Relaxed structures from a DFT study of cyclo[C(C)CCHC(CC)CHCH] adsorbed on Ru(0001) precovered with 9.8 O per nm²

They can include metastable forms and reference structures, such as a clean host or a free molecule. Learned potentials proposed many of the starting structures, and made any amorphous part.

A slab (C9H3O10Ru64), relaxed in rev-vdW-DF2 with the first 32 atoms held:
86
Lattice="10.8425 0 0 -5.4212 9.3898 0 0 0 25" pbc="T T F"
Ru 0 1.565 6
Ru 2.711 1.565 6
Ru 5.421 1.565 6
Ru 8.132 1.565 6
Ru -1.355 3.912 6
Ru 1.355 3.912 6
Ru 4.066 3.912 6
Ru 6.777 3.912 6
Ru -2.711 6.26 6
Ru 0 6.26 6
Ru 2.711 6.26 6
Ru 5.421 6.26 6
Ru -4.066 8.607 6
Ru -1.355 8.607 6
Ru 1.355 8.607 6
Ru 4.066 8.607 6
Ru 1.355 0.783 8.138
Ru 4.066 0.783 8.138
Ru 6.777 0.783 8.138
Ru 9.487 0.783 8.138
Ru 0 3.13 8.138
Ru 2.711 3.13 8.138
Ru 5.421 3.13 8.138
Ru 8.132 3.13 8.138
Ru -1.355 5.477 8.138
Ru 1.355 5.477 8.138
Ru 4.066 5.477 8.138
Ru 6.777 5.477 8.138
Ru -2.711 7.825 8.138
Ru 0 7.825 8.138
Ru 2.711 7.825 8.138
Ru 5.421 7.825 8.138
Ru 0.007 1.498 10.222
Ru -1.423 3.946 10.243
Ru 1.402 3.942 10.249
Ru -2.729 6.257 10.249
Ru 5.406 6.255 10.247
Ru -4.049 8.627 10.245
Ru 2.717 1.566 10.278
Ru 5.399 1.587 10.26
Ru 8.135 1.59 10.266
Ru 4.063 3.917 10.263
Ru 6.775 3.904 10.272
Ru 0.025 6.255 10.267
Ru 2.686 6.25 10.27
Ru -1.356 8.603 10.277
Ru 1.363 8.589 10.26
Ru 4.054 8.616 10.29
Ru -0.069 3.084 12.183
Ru 6.814 0.763 12.384
Ru -1.363 5.466 12.379
Ru 6.769 5.485 12.446
Ru 5.421 7.829 12.359
Ru 2.727 7.872 12.444
Ru 1.359 0.785 12.543
Ru 4.083 0.772 12.481
Ru 9.502 0.754 12.485
Ru 5.436 3.146 12.467
Ru 4.039 5.497 12.464
Ru -2.689 7.808 12.471
Ru 2.661 3.117 12.55
Ru 8.199 3.124 12.645
Ru 1.285 5.409 12.59
Ru 0.026 7.796 12.637
O 5.493 1.57 13.635
O 5.385 6.33 13.647
O 2.767 1.535 13.738
C 1.116 3.747 13.675
O 4.065 3.934 13.692
O 6.755 3.971 13.693
O -2.692 6.2 13.654
O 2.708 6.307 13.683
O -4.089 8.541 13.664
O -1.4 8.615 13.73
O -0.115 6.148 13.775
C 1.369 8.624 13.849
C 0.161 1.511 14.02
C 7.759 0.021 14.237
C 0.062 2.941 14.289
C 10.119 0.525 14.564
C 8.763 0.961 14.602
C -1.293 3.358 14.681
C 8.499 2.398 14.755
H 5.006 8.911 14.849
H -1.464 4.36 15.079
H 7.569 2.683 15.25
